Simulation summary

compound	symmetry	case	functional	remark	result
the reaction HCl* + O* → OH* + Cl* on Ru(0001)	-	-	harmonic transition-state theory on optB88-vdW//rev-vdW-DF2	the same calculation in rev-vdW-DF2 missed its lab check on barriers	base-10 logarithm of the per-site reverse rate constant in s⁻¹ at 300 °C and unit coverages 3.8
CF2 adsorbed on Si(100)-(2×1), with one OH and one H on each dimer, and every OH on the same side of the row	-	coverage 0.85 per nm², intact	HSE06-D3//r2SCAN+rVV10	not checked against measurements; at best metastable, as a reacted form is lower in r2SCAN+rVV10	adsorption energy, negative when adsorption is favourable -0.40 eV
fluorinated α-Al2O3(0001), θ(F) = 10.2 nm⁻²	-	reaction Al* + 3 F* + 2 Si(CH3)3(OCH3)(g) → Al vacancy + AlF(OCH3)2(g) + 2 SiF(CH3)3(g) at a top Al atom (originally bonded to 3 F and 3 O), in a rebuilt form of the surface, 1.37 nm² cell	ωB97M-V//r2SCAN+rVV10	r2SCAN+rVV10 missed its lab check on which materials etch; the starting site has a lower form; the surface has many rebuilt forms, and lower ones may exist	energy of the overall reaction per atom removed 4.52 eV
displacement of one H2O from [Ba(H2O)9]²⁺(aq) by C2O4²⁻(aq) to form [Ba(C2O4)(H2O)8](aq)	-	ligand, in any protonation state: oxalate	PBE0-D3(BJ)/SMD//B3LYP-D4 with no outer waters	the same calculation in ωB97M-V/SMD missed its lab check; the method's mean absolute error on like measurements is 8.8 log units	common logarithm of the equilibrium binding constant at 25 °C 4.2
an isolated pair of neutral Zr and La atoms	-	lowest electronic state found	scalar-relativistic r2SCAN	-	E(HOMO) at a distance of 0.8 Å -3.05 eV; E(HOMO) at a distance of 0.9 Å -3.64 eV; E(HOMO) at a distance of 1 Å -3.61 eV; E(HOMO) at a distance of 1.1 Å -3.92 eV; E(HOMO) at a distance of 1.2 Å -3.89 eV; E(HOMO) at a distance of 1.3 Å -3.83 eV
gaseous AlH2Br	-	name: bromodihydridoaluminium	ωB97X-D3(BJ)	-	Hirshfeld partial charge on aluminum 0.49 e; per-atom H Hirshfeld charge -0.15 e; Hirshfeld partial charge on bromine -0.19 e
reaction MoCp(CO)2(NO)* → Mo(CO)2(NO)* + (Cp)* on Mo(110) precovered with 1.1 (Cp) per nm²	-	1.75 nm² cell	rev-vdW-DF2	DFT didn't follow the whole path	Mo–C distance in the transition state, breaking bond 2.45 Å; ν_imag of the transition state (magnitude, slab frozen) 90 cm^-1; net atomic Bader charges summed over the adsorbate in the transition state -3.15 e; zero-point vibrational energy correction to the forward reaction barrier -0.14 eV
bare tungsten(110)	-	reaction Mo(cht)(CO)3 → Mo(cht)(CO)2* + CO* (Mo(cht)(CO)3 = tricarbonyl(cycloheptatriene)molybdenum), 1.13 nm² cell	r2SCAN+rVV10	not checked against measurements	reaction energy to the adsorbed products relative to the separated reactants (annealed surface) -6.89 eV
scission of surface-bound CCCC into surface-bound CCC and a carbon adatom on the Al/Rh termination of RhAl(110)	-	-	harmonic transition-state theory on RPBE//rev-vdW-DF2	-	log10 of the forward rate coefficient in s⁻¹ at 200 °C -11.6; log10 of the forward rate coefficient in s⁻¹ at 300 °C -7.4; log10 of the forward rate coefficient in s⁻¹ at 400 °C -4.4; base-10 logarithm of the per-site reverse rate constant in s⁻¹ at 300 °C and unit coverages 7.2
a-Al2SiO5	-	one H2O molecule, at one cell's bottleneck, in a ring of 6 Al, 3 Si and 9 O atoms, centred 1.45 Å from the nearest atom of the undisturbed glass, closest contact H to O 1.65 Å	r2SCAN on r2SCAN+rVV10 geometries	not checked against measurements; a learned potential made the glass; bonds of the glass change; for the intact gas, which may also react with the glass; one of the path's saddles is unconfirmed, so the barrier may be too low; a lower path may be missing	permeation barrier (highest point on the lowest-barrier path through the glass, relative to the free gas) 1.05 eV; Ea for diffusion (highest transition state on the easiest route through the glass vs. the most stable site) 2.05 eV
unsupported (101) nanosheet comprising 8 cationic layers of orthorhombic Pca21-ZrO2	-	polar axis c, at -1.5% biaxial strain, with 1 × (OH⁻ added on the positive face and H⁺ added on the negative face) per 36 Å² cell	PBEsol on r2SCAN+rVV10 geometries	not checked against measurements; sensitive to the arrangement of H	vacuum level (VL) offset of the +P face with respect to the −P face -0.05 eV
the gas-phase reaction GeF4 → GeF3 + F	-	-	a collision-limit estimate on CCSD(T)//PBE0-D3(BJ)	not checked against measurements	upper limit of log10 k∞ (k∞ in s⁻¹) at 200 °C -39.9; upper limit of log10 k∞ (k∞ in s⁻¹) at 300 °C -29.8; upper limit of log10 k∞ (k∞ in s⁻¹) at 400 °C -22.7
o-HfO2	Pca21	point defect C_Hf, in the growth that favours it most, with chemical potentials relative to the elements of -1.89 eV for C and -9.15 eV for Hf	r2SCAN with HSE06 band edges + a polaron self-interaction correction	not checked against measurements	defect formation energy at the valence band maximum (q = +1) 1.23 eV
polar orthorhombic ZrO2 (space group Pca2_1) with 6.25% of the cations replaced by Gd and 3.12% of the anions replaced by F	-	stress-free, one quasi-random Zr30Gd2O62F2 cell, lowest unconstrained path found for polarization reversal in 32 formula units	HSE06 on r2SCAN+rVV10 geometries	4f levels left out	calculated electronic band gap (at the transition state) 5.73 eV
single gas-phase pair of neutral Zr and Bi atoms	-	lowest electronic state found, relative to the separate atoms	scalar-relativistic PBE0	not checked against measurements; lacks spin-orbit coupling, which matters here	interatomic potential at 1.8 Å 11.85 eV; interatomic potential at 2 Å 3.699 eV; interatomic potential at 2.2 Å -0.350 eV; interatomic potential at 2.4 Å -1.915 eV
amorphous SiO2 with 4.1×10¹⁴ OH/cm²	-	MoO2Cl2 adsorbed on a full inhibitor layer of pivalic acid (bound by tBuCOOH + OH* → C5H9O2* + H2O; 2.8 per nm²), less one molecule per cell,, 1.45 nm² cell	transition-state theory on ωB97M-V//r2SCAN+rVV10	not checked against measurements; one patch of a glass that a learned potential made; the slab has a lower form; with estimated vibrations	base-10 logarithm of the rate constant for desorption of the intact molecule in s⁻¹ at 250 °C 11.4; base-10 logarithm of the rate constant for desorption of the intact molecule in s⁻¹ at 400 °C 12.9